## amorphous In2O3 with one added Al atom, Fermi level in the centre of the gap
PBEsol on r2SCAN geometries results
remark: not checked against measurements; a learned potential made the glass
most stable charge state: 3 e